Calculated properties

With r²SCAN, we obtain for MnMgGe (P4/nmm) a B_0 of 67 GPa. With GGA-PBEsol, we obtain for ZrGa15Zn8O32 (R-3m) a V/N of 11 Å³ per atom.